Crystal; System; Functional; Remark; Result
the reaction Al(CH3CH(CH2)CH3)(CH3CH(CH3)O)* → Al(CH3CH(CH2)CH3)* + CH3CH(CH3)O* on Al-terminated γ-TiAl(110); -; harmonic transition-state theory on optB88-vdW//rev-vdW-DF2; the same calculation in rev-vdW-DF2 missed its lab check on barriers; "log10 of the forward rate constant in s⁻¹ (200 °C) 6.0; log10 of the forward rate constant in s⁻¹ (300 °C) 7.1; log10 of the forward rate constant in s⁻¹ (400 °C) 7.8; log10 of the backward rate constant in s⁻¹ (300 °C, per site at unit coverages) 8.8"
*Al(CH3)3 decomposition to *Al(CH3)2 + *CH3 over the Al-terminated (100) facet of RuAl already covered by 22.3 Ru adatoms per nm²; slab area 1.07 × 10⁻¹⁴ cm² per cell; harmonic transition-state theory on optB88-vdW//rev-vdW-DF2; "the same calculation in rev-vdW-DF2 missed its lab check on clean surfaces' barriers; the program warned about an electronic state; an adsorbed state may be short-lived; it may split as it lands; the layer is metastable; no saddle was found on the path; may be too fast, as any rise to the separated fragments isn't counted"; "log10 of the forward rate constant in s⁻¹ (200 °C) 12.8; log10 of the forward rate constant in s⁻¹ (300 °C) 13.1; log10 of the forward rate constant in s⁻¹ (400 °C) 13.1"